Formula, Space group, System, Theory, Remark, Result
β-trisilicon tetranitride, P6_3/m, "Sb-for-Si substitution, net spin 1 μB at charge 0 and 0 μB at charge -1, in a metastable form at charge 0", HSE06 hybrid DFT, it has rearranged away from the named sites; one charge is never the lowest (negative U), generalised configuration coordinate offset ΔQ between the 0 and -1 charge states 1.11 amu^½ Å; largest atomic displacement between the 0 and -1 charge states 0.11 Å
c-diindium trioxide, -, "Al-for-In substitution, on the In site with 6 O neighbours at a mean 2.18 Å, net spin 1 μB at charge +1 and 0 μB at charge 0, in a metastable form at charge +1", HSE06 hybrid DFT, -, generalised configuration coordinate offset ΔQ between the +1 and 0 charge states 2.68 amu^½ Å; largest atomic displacement between the +1 and 0 charge states 0.17 Å
alpha-Al2O3, R-3c, "S on O's site, net spin 1 μB at charge +3 and 0 μB at charge +2, in a metastable form at charge +2", DD-r2SCAN, it has rearranged away from the named sites; one charge is never the lowest (negative U), generalised configuration coordinate offset ΔQ between the +3 and +2 charge states 6.76 amu^½ Å; largest atomic displacement between the +3 and +2 charge states 0.79 Å
β-Ga2O3, C2/m, "Fe on Ga's site, on the Ga site with 6 O neighbours at a mean 2.00 Å, net spin 5 μB at charge 0 and 4 μB at charge -1", HISS, this level is far from its measurements, generalised configuration coordinate offset ΔQ between the 0 and -1 charge states 1.45 amu^½ Å; largest atomic displacement between the 0 and -1 charge states 0.14 Å